DFT results

Na2PtS2(010) in No. 71, slab thickness = 9.9 Å; HSE06 hybrid DFT; computed band gap: 0.83 eV